Q: What does the RPA on formation and cohesion (on r2SCAN's orbitals) give for L12 TaIr$_3$ in Pm$\bar{3}$m, no. 221?
A: The E$_{coh}$ (RPA) is 8.18 eV/atom and the energy of formation from the elements within the RPA is -0.73 eV/atom.

Q: What does the RPA on formation and cohesion (on r2SCAN's orbitals) give for Sr$_4$HfO$_6$ in R$\bar{3}$c, no. 167?
A: The E$_{coh}$ (RPA) is 5.72 eV/atom and the energy of formation from the elements within the RPA is -3.25 eV/atom.

Task: estimate the the RPA on formation and cohesion (on r2SCAN's orbitals) result for Zr$_5$Bi in R32, no. 155.
Answer: E$_{coh}$ (RPA) 5.51 eV/atom

Task: estimate the the RPA on formation and cohesion (on r2SCAN's orbitals) result for IrIn$_2$ in Fm$\bar{3}$m, no. 225.
Answer: E$_{coh}$ (RPA) 4.28 eV/atom

Q: What does the RPA on formation and cohesion (on r2SCAN's orbitals) give for YFe$_2$Al in Pmma, no. 51?
A: The E$_{coh}$ (RPA) is 4.27 eV/atom and the energy of formation from the elements within the RPA is -0.285 eV/atom.

Task: estimate the the RPA on formation and cohesion (on r2SCAN's orbitals) result for Tc$_3$Ni in P6$_3$/mmc, no. 194.
Answer: E$_{coh}$ (RPA) 6.38 eV/atom and energy of formation from the elements within the RPA -0.116 eV/atom

Q: What does the RPA on formation and cohesion (on r2SCAN's orbitals) give for Ba$_2$P$_2$Se$_6$ in P2$_1$/c, no. 14?
A: The E$_{coh}$ (RPA) is 3.64 eV/atom and the energy of formation from the elements within the RPA is -1.19 eV/atom.

Task: estimate the the RPA on formation and cohesion (on r2SCAN's orbitals) result for AlSiCN in P3m1.
Answer: E$_{coh}$ (RPA) 5.83 eV/atom and energy of formation from the elements within the RPA -0.94 eV/atom

Task: estimate the the RPA on formation and cohesion (on r2SCAN's orbitals) result for LiSrB$_3$S$_6$ in Cc, no. 9.
Answer: E$_{coh}$ (RPA) 4.35 eV/atom and energy of formation from the elements within the RPA -1.07 eV/atom

Q: What does the RPA on formation and cohesion (on r2SCAN's orbitals) give for ordered Ba$_{0.5}$Sr$_{0.5}$O in R$\bar{3}$m, no. 166?
A: The E$_{coh}$ (RPA) is 4.96 eV/atom and the energy of formation from the elements within the RPA is -2.90 eV/atom.

Q: What does the RPA on formation and cohesion (on r2SCAN's orbitals) give for YMnNi4 in F-43m?
A: The E$_{coh}$ (RPA) is 4.30 eV/atom.

Q: What does the RPA on formation and cohesion (on r2SCAN's orbitals) give for Sr$_3$P$_6$O$_6$N$_8$ in P$\bar{3}$, no. 147?
A: The E$_{coh}$ (RPA) is 5.07 eV/atom and the energy of formation from the elements within the RPA is -1.70 eV/atom.

Q: What does the RPA on formation and cohesion (on r2SCAN's orbitals) give for L12 TiPt3 in Pm-3m?
A: The E$_{coh}$ (RPA) is 6.21 eV/atom.

Q: What does the RPA on formation and cohesion (on r2SCAN's orbitals) give for Nb$_2$S in C2/m, no. 12?
A: The E$_{coh}$ (RPA) is 6.31 eV/atom and the energy of formation from the elements within the RPA is -0.76 eV/atom.

Q: What does the RPA on formation and cohesion (on r2SCAN's orbitals) give for Sb3O4F in P2/c?
A: The E$_{coh}$ (RPA) is 3.91 eV/atom and the energy of formation from the elements within the RPA is -1.56 eV/atom.

Task: estimate the the RPA on formation and cohesion (on r2SCAN's orbitals) result for Ti$_6$PtSb in Pm$\bar{3}$, no. 200.
Answer: E$_{coh}$ (RPA) 5.00 eV/atom

Task: estimate the the RPA on formation and cohesion (on r2SCAN's orbitals) result for dolomite-type SrMg(CO$_3$)$_2$.
Answer: E$_{coh}$ (RPA) 5.53 eV/atom and energy of formation from the elements within the RPA -2.348 eV/atom

Q: What does the RPA on formation and cohesion (on r2SCAN's orbitals) give for ordered MgTe$_{0.75}$Se$_{0.25}$ in Pm$\bar{3}$m, no. 221?
A: The E$_{coh}$ (RPA) is 2.94 eV/atom and the energy of formation from the elements within the RPA is -1.13 eV/atom.

Task: estimate the the RPA on formation and cohesion (on r2SCAN's orbitals) result for Pd$_7$Zn in Fm$\bar{3}$m, no. 225.
Answer: E$_{coh}$ (RPA) 3.50 eV/atom and energy of formation from the elements within the RPA -0.231 eV/atom

Q: What does the RPA on formation and cohesion (on r2SCAN's orbitals) give for α-MoSi2 in I4/mmm?
A: The E$_{coh}$ (RPA) is 5.53 eV/atom and the energy of formation from the elements within the RPA is -0.44 eV/atom.
Experimentally, it has a formation enthalpy of -0.4553 eV/atom (tetragonal, 298 K).

Q: What does the RPA on formation and cohesion (on r2SCAN's orbitals) give for kotulskite (PdTe)?
A: The E$_{coh}$ (RPA) is 3.24 eV/atom and the energy of formation from the elements within the RPA is -0.34 eV/atom.
In experiments on PdTe (P63/mmc), the cohesive energy is 626 kJ/mol (heats of formation) and the formation enthalpy is -9 kcal/mol (298 K).

Q: What does the RPA on formation and cohesion (on r2SCAN's orbitals) give for Sr$_2$SiS$_4$ in P2$_1$/m, no. 11?
A: The E$_{coh}$ (RPA) is 4.48 eV/atom and the energy of formation from the elements within the RPA is -1.84 eV/atom.

Q: What does the RPA on formation and cohesion (on r2SCAN's orbitals) give for AlTiN2 in P4/mmm?
A: The E$_{coh}$ (RPA) is 5.77 eV/atom.

Task: estimate the the RPA on formation and cohesion (on r2SCAN's orbitals) result for YRu$_2$B$_2$ in Fddd, no. 70.
Answer: E$_{coh}$ (RPA) 6.25 eV/atom and energy of formation from the elements within the RPA -0.53 eV/atom